| Formula | Symmetry | System | Theory | Remark | Substitution energy [eV] |
|---|---|---|---|---|---|
| CuPd3SrB | P6/mmm | substitutional In impurity at the Pd site (InPd), sublattice concentration 1/18 | r2SCAN+rVV10 | doubtful: it includes the strain energy of another functional's geometry | 1.33 |
| Nb3ZrN4 | P-6m2 | substitutional B impurity at the N site (BN) (next to 6 Nb), sublattice concentration 1/16 | hybrid DFT (HSE06) | - | 1.76 |
| tetragonal Cu3AsS4 | - | substitutional Rh impurity at the As site (RhAs), sublattice concentration 1/4 | WC | doubtful: it includes the strain energy of another functional's geometry | -0.37 |
| Mg2LaSi2 | P4/mmm | Zn substituting for Si, 1 in 16 | hybrid DFT (HSE06) | - | 0.64 |
| Cd6SSe2Te3 | Pmm2 | substitutional Sb impurity at the Se site (SbSe), sublattice concentration 1/4 | r2SCAN+rVV10 | doubtful: it includes the strain energy of another functional's geometry | 2.15 |
| ScAu5 | P-62m | Cd substituting for Au (next to 10 Au and 2 Sc), 1 in 30 | PET-MAD-S 1.6 (machine-learned potential) | - | -0.38 |
| Ag5CuAl4 | Pm | Au substituting for Ag (site 4 of 5), 1 in 20 | hybrid DFT (HSE06) | - | -0.50 |
| CoCrGe | P6_3/mmc | substitutional Al impurity at the Ge site (AlGe), sublattice concentration 1/12 | hybrid DFT (HSE06) | doubtful | -1.02 |
| hexagonal bismuth orthophosphate | P3_121 | substitutional Sb impurity at the P site (SbP), sublattice concentration 1/6 | DFT-PBEsol | - | 5.24 |
| alpha-divanadium pentoxide | - | substitutional H impurity at the O site (H_O) (1-fold site), sublattice concentration 1/20 | DFT-PBEsol | - | 3.01 |
| delta-Al3Pd2 | P-3m1 | substitutional Si impurity at the Pd site (SiPd), sublattice concentration 1/18 | DFT-PBEsol | - | 2.38 |
| L12 Ni3Ge | - | substitutional Sn impurity at the Ge site (SnGe), sublattice concentration 1/8 | DFT-PBEsol | - | 0.67 |
| In4N3P | Pm | substitutional C impurity at the N site (CN) (site 2 of 3), sublattice concentration 1/12 | hybrid DFT (HSE06) | doubtful: it includes the strain energy of another functional's geometry | 2.62 |
| stibnite diantimony trisulfide | - | substitutional Ca impurity at the Sb site (CaSb) (3-fold site), sublattice concentration 1/16 | HSE06+D3(BJ) | doubtful: it includes the strain energy of another functional's geometry | -3.16 |
| tetradymite-type Sb2SeTe2 | R-3m | Ga substituting for Sb, 1 in 14 | HSE06+D3(BJ) | doubtful: it includes the strain energy of another functional's geometry | -0.25 |
| BaWO4 (barium tungsten oxide) | P2_1/m | substitutional N impurity at the O site (NO) (site 2 of 3), sublattice concentration 1/16 | hybrid DFT (HSE06) | doubtful: it includes the strain energy of another functional's geometry | 4.87 |
| MgLi2GeTe4 | I-4 | substitutional Br impurity at the Te site (BrTe), sublattice concentration 1/16 | PET-OMat-S (machine-learned potential) | - | -0.81 |
| VBa3O5 | I4/mcm | substitutional Sr impurity at the Ba site (Sr_Ba) (10-fold site), sublattice concentration 1/12 | r2SCAN+D3(BJ) | - | 0.42 |
| eulytite (bismuth orthosilicate) | - | substitutional Re impurity at the Bi site (ReBi), sublattice concentration 1/8 | SevenNet-0 (machine-learned potential) | - | 2.54 |
| In2AgSbTe2 | Cm | substitutional Ge impurity at the In site (GeIn), sublattice concentration 1/12 | PET-OMat-S (machine-learned potential) | - | 0.95 |
| pyrite-type palladium dinitride | Pa-3 | substitutional H impurity at the N site (HN), sublattice concentration 1/32 | r2SCAN+D3(BJ) | doubtful | 0.80 |
| ordered Sn0.5Ge0.5Te | C2 | substitutional Sb impurity at the Sn site (SbSn) (site 2 of 3), sublattice concentration 1/9 | revTPSS | doubtful: it includes the strain energy of another functional's geometry | 0.88 |
| Nb6CN2 | P312 | substitutional As impurity at the N site (AsN) (site 2 of 2), sublattice concentration 1/6 | r2SCAN+rVV10 | doubtful: it includes the strain energy of another functional's geometry | 4.52 |
| Sn2InAu7Sb2 | Fmmm | substitutional Zn impurity at the Au site (ZnAu) (6-fold site), sublattice concentration 1/14 | rev-vdW-DF2 | doubtful: it includes the strain energy of another functional's geometry | 0.20 |
| BiLa2Te | R-3m | substitutional P impurity at the Te site (PTe), sublattice concentration 1/7 | r2SCAN+SOC | doubtful: it includes the strain energy of another functional's geometry | 0.10 |
| Zn3AuIr2 | P4/mmm | substitutional Mg impurity at the Zn site (MgZn) (next to 4 Au, 4 Ir and 6 Zn), sublattice concentration 1/12 | optB86b-vdW | doubtful: it includes the strain energy of another functional's geometry | -0.61 |
| AlGa2P2As | P3m1 | substitutional Sn impurity at the P site (SnP) (site 3 of 4), sublattice concentration 1/12 | hybrid DFT (HSE06) | doubtful: it includes the strain energy of another functional's geometry | 2.45 |
| ZnK4AsP | R3m | substitutional Ba impurity at the K site (BaK) (next to 3 As, 6 K and 1 P), sublattice concentration 1/16 | LAK | doubtful: it includes the strain energy of another functional's geometry | -0.07 |
| SrAu2Ge2 | Cmme | Al substituting for Ge (4-fold site), 1 in 12 | PET-OMat-S (machine-learned potential) | - | -0.38 |
| GaZn3Nb2 | R-3m | substitutional Hf impurity at the Nb site (HfNb), sublattice concentration 1/8 | r2SCAN+SOC | - | -0.12 |
| Sc4RuCu2Ga | R-3m | Si substituting for Ga, 1 in 4 | optB88-vdW | doubtful: it includes the strain energy of another functional's geometry | -0.15 |
| Ba3Hf2ZrO9 | P-3m1 | S substituting for O (next to 1 Hf and 1 Zr), 1 in 18 | DFT (r2SCAN) | doubtful | 3.71 |